[PET-MAD-S 1.6 (machine-learned potential)] rhombohedral RhTa (R-3m, No. 166): bulk modulus = 216 GPa
[DFT-PBEsol] Ba6Bi3N2 (I4/mmm): volume = 35.9 Å³/atom
[MACE-MPA-0 (machine-learned potential)] tetragonal Al2CuCoRu2Ti2 (P-4m2, No. 115), P-4m2-type order, 100% pairs of dissimilar atoms: volume = 13.6 Å³/atom
[DFT-PBEsol] TiW3Co8 (P3m1): density = 12.77 g/cm³, mean distance to the nearest neighbour = 2.423 Å, lattice constant a = 4.618 Å, lattice constant c = 7.538 Å, mean distance from the W site to its 16 nearest neighbours = 2.736 Å
[PBEsol+SOC] rhombohedral CrRbSe2 (R-3m, No. 166), ++−− spin pattern: largest spin moment on one atom = 2.876 μB, largest orbital moment on one atom, in size = 0.001 μB, energy relative to the parallel start = 58.59 meV per Cr atom
[DFT (LDA)] trigonal Cd6STe5 (P3m1, No. 156): calculated band gap = 0.24 eV
[rVV10] monoclinic C2H6Mg (P2_1/c, No. 14) (remark: doubtful): hole mass (harmonic mean over directions) = 2.048 m_e
[LMBJ] orthorhombic FeMgLiO3 (Imm2, No. 44), uniaxially strained by +0.75% along [001]: largest spin moment on one atom = 4.089 μB
[DFT (r2SCAN)] hexagonal RuZr2Si3 (P6_3/mmc, No. 194): calculated band gap = 0.00 eV
[hybrid DFT (HSE06)] tetragonal AlNaTe2 (I-42d, No. 122), lattice parameters set to AgAlTe2 values: calculated smallest direct gap = 3.558 eV
[DFT (r2SCAN)] orthorhombic NiPt2Fe3Mn2 (Pmm2, No. 25) (remark: not the ground state): lattice constant b = 5.564 Å, lattice constant c = 5.573 Å, density = 11.11 g/cm³, mean distance to the nearest neighbour = 2.614 Å, shortest distance from Fe to its first shell of neighbours = 2.596 Å, longest distance from Fe to its first shell of neighbours = 2.870 Å
[PET-OMat-S (machine-learned potential)] cubic Bi4IrCo3Ti4 (P-43m, No. 215): shear modulus (Hill average) = 54.26 GPa, Young's modulus (Hill average) = 142.3 GPa, elastic constant C11 = 216.0 GPa, elastic constant C12 = 80.36 GPa, elastic constant C44 = 46.72 GPa, Poisson's ratio (Hill average) = 0.311
[SOGGA] trigonal MgFeSe (P-3m1, No. 164): reflectance at 589 nm = 31.89 %, refractive index at 589 nm = 2.044, extinction coefficient at 589 nm = 1.655, refractive index at 193 nm = 1.931, extinction coefficient at 193 nm = 2.051
[DFT (r2SCAN)] Cs2AlH5 (P4/mmm): mean electron mass = 0.60 m_e
[WC] trigonal Cd3Pb3SSe5 (P3m1, No. 156) (remark: doubtful: it includes the strain energy of another functional's geometry): energy of formation = -0.42 eV/atom
[r2SCAN+D3(BJ)] NbW3S3Se5 (P3m1), +2% biaxial strain in the (0001) plane, other dimensions held: mean distance to the nearest neighbour = 2.510 Å, shortest distance from Se to its first shell of neighbours = 2.541 Å, longest distance from Se to its first shell of neighbours = 2.553 Å
[DFT (r2SCAN)] orthorhombic Co3MoW2 (Pmm2, No. 25), +1.2% (010) biaxial strain: longest distance from Mo to its first shell of neighbours = 2.957 Å, strain normal to the (010) plane = -1.718 %
[DFT (LDA)] cubic OsTa3 (Pm-3n, No. 223), uniaxially strained by -1.5% along [110]: calculated band gap = 0.00 eV
[DFT-PBEsol] tetragonal Bi3Ga4Sb (I4mm, No. 107): volume = 25.3 Å³/atom
[DFT-PBEsol] cubic Hg3MnSe4 (P-43m, No. 215), nonmagnetic calculation: density of states within about 0.4 eV of the Fermi level = 0.611 states/eV per atom, energy relative to the ferromagnetic start = 1079 meV per Mn atom
[hybrid DFT (HSE06)] tetragonal Pb3CdSe4 (I-42m, No. 121): calculated smallest direct gap = 1.423 eV, hole mass (harmonic mean over directions) = 0.609 m_e
[hybrid DFT (HSE06)] trigonal ordered Hg0.25Cd0.75S0.875Se0.125 (P3m1, No. 156), lattice parameters set to Pb2Cd6S7Se values: calculated smallest direct gap = 0.992 eV, median energy of the optical transitions = 5.489 eV
[MACE-MPA-0 (machine-learned potential)] tetragonal Nb4Ti (I4/m, No. 87): elastic constant C44 = 9.28 GPa, Poisson's ratio (Hill average) = 0.435, longitudinal speed of sound in a polycrystal = 4.662 km/s, transverse speed of sound in a polycrystal = 1.583 km/s, elastic Debye temperature = 204.1 K
[DFT (LDA)] rhombohedral Cr2Ba3O8 (R-3m, No. 166), +1.5% (10-10) biaxial strain: net moment = 0.15 μB/atom
[MS-B86bl] Mn3Si4 (I4/mmm), spins alternating (100) planes: net moment = 0.00 μB/atom
[r2SCAN+rVV10] monoclinic C2H12F6N6Ti (C2/m, No. 12) (remark: doubtful): hole mass (harmonic mean over directions) = 2.194 m_e
[r2SCAN+D4] C5H8NO3PS (P21/c), at 3 GPa (remark: doubtful): mean electron mass = 6.17 m_e
[PBEsol+DMFT] orthorhombic Ni7PtB4 (Cmm2, No. 35): largest lasting moment of a d shell in the paramagnet = 0.091 μB, largest instantaneous moment of a d shell = 1.045 μB, mass enhancement of the quasiparticles = 1.353
[SevenNet-0+D3(BJ) (machine-learned potential)] monoclinic C6H6N2OS2 (P2_1, No. 4), under 0.5 GPa (remark: doubtful: it relaxed to a cell whose proportions differ from the given one's by over 8%): lowest optical phonon at the zone centre (negative if imaginary) = 59.69 cm⁻¹
[AM05] Fe6C3N2 (R-3m), at 4 GPa: density of states within about 0.4 eV of the Fermi level = 0.838 states/eV per atom
[DFT (r2SCAN)] orthorhombic LuGe3 (Cmcm, No. 63): volume = 19.6 Å³/atom
[DFT-PBEsol] tetragonal CuNb2 (I4/mcm, No. 140), lattice parameters set to Nb2Pt values: reflectance at 589 nm = 57.40 %, refractive index at 589 nm = 3.136, extinction coefficient at 589 nm = 3.513, refractive index at 193 nm = 1.191, extinction coefficient at 193 nm = 1.772